At the PBE+D3(BJ) level, hexagonal Mo2ReS8V (P-6m2) (under biaxial strain of -1% in the (0001) plane) (remark: doubtful) shows a density of electronic states g(E) within roughly 0.4 eV on either side of the Fermi level of 0.377 states/eV per atom and a maximum site-projected spin moment of 0.526 μ_B.

At the DFT-PBEsol level, HfZrVRe3 (P63mc) (+3% biaxial strain in the (0001) plane, other dimensions held) shows a density of electronic states g(E) within roughly 0.4 eV on either side of the Fermi level of 0.809 states/eV per atom, an energy relative to the unstrained structure of 54.02 meV/atom and an average of the two in-plane principal stresses (tension taken as positive) of 16.02 GPa.

According to DFT-PBE, orthorhombic As2BaFeHg (F222) (remark: doubtful) has a density of electronic states g(E) within roughly 0.4 eV on either side of the Fermi level of 0.719 states/eV per atom.

At the WC level, tetragonal Nb3O9Pb2Sn (P4/mmm) (applied [001]–[100] shear of +1.5%) shows a density of electronic states g(E) within roughly 0.4 eV on either side of the Fermi level of 0.344 states/eV per atom.

According to DFT-PBE, hexagonal N6Ta5 (P6_3/mcm) (remark: doubtful) has a density of electronic states g(E) within roughly 0.4 eV on either side of the Fermi level of 0.280 states/eV per atom.

According to DFT-PBEsol, trigonal Cu3S2Se (P3m1) has a density of electronic states g(E) within roughly 0.4 eV on either side of the Fermi level of 0.788 states/eV per atom.

According to DFT-PBEsol, rhombohedral Li8O6W (R-3) (remark: doubtful) has a density of electronic states g(E) within roughly 0.4 eV on either side of the Fermi level of 0.454 states/eV per atom.

At the WC level, trigonal HfN3Zr2 (P-3m1) ([11-20] axis strained by +2.4%, remaining dimensions unchanged) shows a density of electronic states g(E) within roughly 0.4 eV on either side of the Fermi level of 0.328 states/eV per atom.

At the DFT-r2SCAN level, hexagonal Fe3Ge2Sn (P-6m2) (in the ferromagnetic phase) shows a density of electronic states g(E) within roughly 0.4 eV on either side of the Fermi level of 0.519 states/eV per atom, a spin polarization ratio near the Fermi energy of -6.91 % and a maximum site-projected spin moment of 2.338 μ_B.

At the PBE+D3(BJ) level, hexagonal Mo3ReS8 (P-6m2) (under biaxial strain of +1.5% in the (0001) plane) (remark: doubtful) shows a density of electronic states g(E) within roughly 0.4 eV on either side of the Fermi level of 0.268 states/eV per atom and a spin polarization ratio near the Fermi energy of 18.45 %.

According to DFT (LDA), tetragonal Al8Mn4Ti (I4/mmm) (applied [110]–[001] shear of +4.5%) has a density of electronic states g(E) within roughly 0.4 eV on either side of the Fermi level of 0.756 states/eV per atom.

According to DFT-PBE, Ru2PS2Br (P21) (+2.25% biaxial strain in the (001) plane, other dimensions held) (remark: doubtful: the average over energy may be far from the value at the Fermi level itself, and can even change the other way) has a density of electronic states g(E) within roughly 0.4 eV on either side of the Fermi level of 0.235 states/eV per atom.

At the MS2 level, tetragonal AuGaTe2 (P4/nmm) shows a density of electronic states g(E) within roughly 0.4 eV on either side of the Fermi level of 0.418 states/eV per atom.

According to DFT-r2SCAN, cubic Co7Ge6V4 (Im-3m) (in the Ti4Co7Ge6 lattice) has a density of electronic states g(E) within roughly 0.4 eV on either side of the Fermi level of 0.639 states/eV per atom, a spin polarization ratio near the Fermi energy of 24.96 % and a maximum site-projected spin moment of 1.445 μ_B.

According to DFT-PBE, tetragonal Ge2HfS8Zr (P422) has a density of electronic states g(E) within roughly 0.4 eV on either side of the Fermi level of 0.096 states/eV per atom.

According to DFT-r2SCAN, rhombohedral Co2NiRuSi8 (R3m) (5 GPa) has a density of electronic states g(E) within roughly 0.4 eV on either side of the Fermi level of 0.281 states/eV per atom.

According to DFT-PBE, Tl2Ba2CuO6 (I4/mmm) (+1.5% biaxial strain in the (100) plane) (remark: doubtful) has a density of electronic states g(E) within roughly 0.4 eV on either side of the Fermi level of 0.121 states/eV per atom.

According to SCAN, trigonal Al2C4Ta3Ti3 (P-3m1) (under biaxial strain of +1.6% in the (11-20) plane) has a density of electronic states g(E) within roughly 0.4 eV on either side of the Fermi level of 0.282 states/eV per atom.

At the DFT-r2SCAN level, NbMo5N6 (C2/m) shows a density of electronic states g(E) within roughly 0.4 eV on either side of the Fermi level of 0.425 states/eV per atom.

At the PBE+D3(BJ) level, orthorhombic Al2BN4Y (Amm2) shows a density of electronic states g(E) within roughly 0.4 eV on either side of the Fermi level of 0.113 states/eV per atom.

At the DFT-r2SCAN level, orthorhombic AgIn4Ni6Pd (Pmm2) (under biaxial strain of +2.25% in the (001) plane) shows a density of electronic states g(E) within roughly 0.4 eV on either side of the Fermi level of 0.719 states/eV per atom.

At the DFT-PBEsol level, monoclinic CoHf4Ir7 (C2/m) shows a density of electronic states g(E) within roughly 0.4 eV on either side of the Fermi level of 0.995 states/eV per atom.

According to TPSS, tetragonal ordered InAs0.5Sb0.5 (P4mm) (starting from the P4mm structure) (remark: doubtful) has a density of electronic states g(E) within roughly 0.4 eV on either side of the Fermi level of 0.369 states/eV per atom.

At the DFT-PBE level, orthorhombic Al2CuO2S2 (Imma) (uniaxial strain ε = +0.5% along [010]) shows a density of electronic states g(E) within roughly 0.4 eV on either side of the Fermi level of 0.262 states/eV per atom.

According to DFT-PBEsol, trigonal B3GaIn2Sb6 (P3m1) has a density of electronic states g(E) within roughly 0.4 eV on either side of the Fermi level of 0.251 states/eV per atom.

At the DFT-PBEsol level, cubic Mn2S4Zn (Fd-3m) shows a density of electronic states g(E) within roughly 0.4 eV on either side of the Fermi level of 0.566 states/eV per atom, a spin polarization ratio near the Fermi energy of -74.71 % and a maximum site-projected spin moment of 1.921 μ_B.

According to DFT-PBEsol, orthorhombic O5PW (Pnma) (uniaxial strain ε = +1% along [010]) (remark: doubtful) has a density of electronic states g(E) within roughly 0.4 eV on either side of the Fermi level of 0.364 states/eV per atom.

At the DFT-PBEsol level, orthorhombic CNNbTa (Pmn2_1) shows a density of electronic states g(E) within roughly 0.4 eV on either side of the Fermi level of 0.505 states/eV per atom.

At the RPBE level, trigonal C2SiTa (P3m1) (under biaxial strain of +0.5% in the (10-10) plane) shows a density of electronic states g(E) within roughly 0.4 eV on either side of the Fermi level of 0.322 states/eV per atom.

At the DFT (LDA) level, orthorhombic Ge2Si6Ti5W3 (Pmm2) shows a density of electronic states g(E) within roughly 0.4 eV on either side of the Fermi level of 0.511 states/eV per atom.

According to r2SCAN+D3(BJ), cubic LaTe2 (Pa-3) (remark: doubtful) has a density of electronic states g(E) within roughly 0.4 eV on either side of the Fermi level of 0.852 states/eV per atom.

At the PBE+D3(BJ) level, hexagonal As3B2Sc (P-6m2) (in the AlB2As3 lattice) shows a density of electronic states g(E) within roughly 0.4 eV on either side of the Fermi level of 0.444 states/eV per atom.